Formula	Symmetry	Functional	Result	measured
C2H3CuClN	P21/m	r2SCAN+D3(BJ)	density 2.369 g/cm³; mean distance to the nearest neighbour 1.341 Å; lattice constant a 3.564 Å; lattice constant b 6.252 Å; lattice constant c 8.821 Å; β of the conventional cell 92.55 °	-
TiRuNiAl	P4mm	r2SCAN	density 7.320 g/cm³; mean distance to the nearest neighbour 2.568 Å; lattice constant a 3.050 Å; lattice constant c 5.722 Å; mean distance from the Ni site to its 14 nearest neighbours 2.752 Å	-
NbFeNiSi2	I-4m2, tetragonal	r2SCAN	density 6.871 g/cm³; mean distance to the nearest neighbour 2.335 Å; lattice constant a 3.603 Å; lattice constant c 9.814 Å; mean distance from the Nb site to its 16 nearest neighbours 2.921 Å	-
SnVS3Se	P3m1, trigonal	r2SCAN+D3(BJ)	density 4.635 g/cm³; mean distance to the nearest neighbour 2.519 Å; lattice constant a 3.457 Å; lattice constant c 11.93 Å; mean distance from the Sn site to its 6 nearest neighbours 2.618 Å	-
Sc2AsPSe8	P1, triclinic	rVV10	density 4.398 g/cm³; mean distance to the nearest neighbour 2.397 Å; lattice constant a 6.388 Å; lattice constant b 6.396 Å; lattice constant c 7.895 Å; mean distance from the Sc site to its 4 nearest neighbours 2.732 Å	-
Ca2Co2Ge2C	C2/m	r2SCAN	density 5.124 g/cm³; mean distance to the nearest neighbour 2.164 Å; lattice constant a 10.70 Å; lattice constant b 4.000 Å; lattice constant c 6.961 Å; β of the conventional cell 129.4 °	-
Sr6PtAg	Amm2	r2SCAN	density 4.232 g/cm³; mean distance to the nearest neighbour 3.217 Å; lattice constant a 10.44 Å; lattice constant b 4.348 Å; lattice constant c 14.32 Å; mean distance from the Sr site to its first shell of neighbours 3.274 Å	-
Bi2Sb4O8Te	P-1, triclinic	HSE06	density 5.596 g/cm³; mean distance to the nearest neighbour 2.061 Å; lattice constant a 6.762 Å; lattice constant b 7.279 Å; lattice constant c 8.495 Å; mean distance from the Te site to its 12 nearest neighbours 3.636 Å	-
AgGaGeO4	I-4, tetragonal	r2SCAN	density 5.056 g/cm³; mean distance to the nearest neighbour 1.855 Å; lattice constant a 5.148 Å; lattice constant c 7.788 Å; mean distance from the Ga site to its 4 nearest neighbours 1.838 Å	-
Rh3Ag	Cmmm	r2SCAN	density 11.93 g/cm³; mean distance to the nearest neighbour 2.714 Å; lattice constant a 5.488 Å; lattice constant b 7.785 Å; lattice constant c 2.714 Å; mean distance from the Rh site to its 12 nearest neighbours 2.737 Å	-
ZnGa2SiAs2P2	Fmm2, orthorhombic	HSE06	density 4.400 g/cm³; mean distance to the nearest neighbour 2.336 Å; lattice constant a 7.835 Å; lattice constant b 7.844 Å; lattice constant c 10.92 Å; mean distance from As to its 4 nearest neighbours 2.420 Å	-
ordered Hf0.75Zr0.25	Pm-3m, cubic	r2SCAN	density 11.46 g/cm³; mean distance to the nearest neighbour 3.178 Å; lattice constant a 4.495 Å; mean distance from the Hf site to its 12 nearest neighbours 3.178 Å	-
Y2CuGa3	Cm	PBEsol	density 6.593 g/cm³; mean distance to the nearest neighbour 2.654 Å; lattice constant a 10.20 Å; lattice constant b 4.331 Å; lattice constant c 7.063 Å; β of the conventional cell 133.3 °	-
wurtzite AlAs	P6_3mc, hexagonal	r2SCAN	density 3.700 g/cm³; mean distance to the nearest neighbour 2.456 Å; lattice constant a 4.004 Å; lattice constant c 6.587 Å; shortest distance from Al to another atom 2.456 Å	AlAs (F-43m): density = 3.7 g/cm³
Cu2HgSnS3Te	Cm, monoclinic	r2SCAN	density 5.949 g/cm³; mean distance to the nearest neighbour 2.397 Å; lattice constant a 8.133 Å; lattice constant b 8.128 Å; lattice constant c 6.917 Å; β of the conventional cell 125.1 °	-
TaCuZn2	P4/mmm	r2SCAN	density 11.05 g/cm³; mean distance to the nearest neighbour 2.603 Å; lattice constant a 2.812 Å; lattice constant c 7.129 Å; mean distance from the Ta site to its 12 nearest neighbours 2.815 Å	-
ordered MgTe0.5Se0.5	P-4m2, tetragonal	r2SCAN	density 3.560 g/cm³; mean distance to the nearest neighbour 2.647 Å; mean distance from Te to its 4 nearest neighbours 2.765 Å; mean distance from Se to its 4 nearest neighbours 2.607 Å	-
HfZrTaCu	I4/mmm, tetragonal	r2SCAN	density 11.39 g/cm³; mean distance to the nearest neighbour 2.847 Å; lattice constant a 4.389 Å; lattice constant c 15.57 Å; mean distance from Zr to its 13 nearest neighbours 3.032 Å; mean distance from Ta to its 13 nearest neighbours 3.029 Å	-
Ag3PS2Te2	C2, monoclinic	r2SCAN	density 5.613 g/cm³; mean distance to the nearest neighbour 2.385 Å; lattice constant a 12.39 Å; lattice constant b 5.917 Å; lattice constant c 6.159 Å; β of the conventional cell 118.0 °	-
Cs3ScF6	I4/m, tetragonal	r2SCAN	density 4.226 g/cm³; mean distance to the nearest neighbour 2.310 Å; lattice constant a 6.679 Å; lattice constant c 9.824 Å; mean distance from Cs to its 6 nearest neighbours 3.054 Å	-
Ba8PdPtP2	C2/m, monoclinic	r2SCAN	density 4.124 g/cm³; mean distance to the nearest neighbour 3.143 Å; lattice constant a 15.80 Å; lattice constant b 9.261 Å; lattice constant c 11.25 Å; β of the conventional cell 134.3 °	-
CaAgO2	C2/m, monoclinic	PBEsol	density 5.687 g/cm³; mean distance to the nearest neighbour 2.148 Å; lattice constant a 6.785 Å; lattice constant b 9.155 Å; lattice constant c 3.384 Å; β of the conventional cell 91.22 °	-
SrPdZn4	P-6m2, hexagonal	r2SCAN	density 6.890 g/cm³; mean distance to the nearest neighbour 2.728 Å; lattice constant a 5.460 Å; lattice constant c 4.253 Å; mean distance from the Zn site to its first shell of neighbours 2.681 Å	-
YGa3N4	R3m, rhombohedral	r2SCAN	density 5.683 g/cm³; mean distance to the nearest neighbour 1.979 Å; lattice constant a 3.299 Å; lattice constant c 32.94 Å; mean distance from the Y site to its 4 nearest neighbours 2.185 Å	-
Ti6WMoC4	R3m	PBEsol	density 6.772 g/cm³; mean distance to the nearest neighbour 2.072 Å; lattice constant a 5.990 Å; lattice constant c 14.56 Å; mean distance from the W site to its 3 nearest neighbours 2.056 Å	-
SrH2GeO2BrCl	Cm	r2SCAN	density 3.771 g/cm³; mean distance to the nearest neighbour 1.712 Å; lattice constant a 11.35 Å; lattice constant b 3.836 Å; lattice constant c 7.225 Å; β of the conventional cell 119.9 °	-
Nb3ZnPt4	I4/mmm, tetragonal	r2SCAN	density 14.73 g/cm³; mean distance to the nearest neighbour 2.795 Å; lattice constant a 5.589 Å; lattice constant c 8.114 Å; mean distance from Nb to its 12 nearest neighbours 2.819 Å; mean distance from Zn to its 12 nearest neighbours 2.819 Å	-
BaAg2Se2	I4/mmm, tetragonal	HSE06	density 6.746 g/cm³; mean distance to the nearest neighbour 2.910 Å; lattice constant a 4.218 Å; lattice constant c 14.14 Å; mean distance from the Ag site to its 4 nearest neighbours 2.775 Å	-
Ti2N2S	I4/mmm	r2SCAN	density 3.111 g/cm³; mean distance to the nearest neighbour 2.051 Å; lattice constant a 3.785 Å; lattice constant c 11.61 Å; mean distance from the Ti site to its 5 nearest neighbours 2.051 Å	-
langasite-type Ca3Ga3Si2NbO14	-	r2SCAN	density 4.126 g/cm³; mean distance to the nearest neighbour 1.818 Å; lattice constant a 8.097 Å; lattice constant c 4.980 Å; mean distance from Ga to its 4 nearest neighbours 1.845 Å	density = 4.15 g/cm³ (langasite type, single crystal, 298 K), a = 8.091, c = 4.981 Å (langasite type, single crystal, colorless crystal, neutron diffraction)
Sb3AlSe2S2Te2	Cm, monoclinic	r2SCAN+D3(BJ)	density 5.224 g/cm³; mean distance to the nearest neighbour 2.603 Å; lattice constant a 19.78 Å; lattice constant b 4.002 Å; lattice constant c 6.991 Å; β of the conventional cell 92.42 °	-
GeSe2	Pa-3	r2SCAN	density 5.050 g/cm³; mean distance to the nearest neighbour 2.532 Å; lattice constant a 6.718 Å; mean distance from the Ge site to its 6 nearest neighbours 2.844 Å	GeSe2 (layered, α-GeS2 type, P21/c): density = 4.39 g/cm³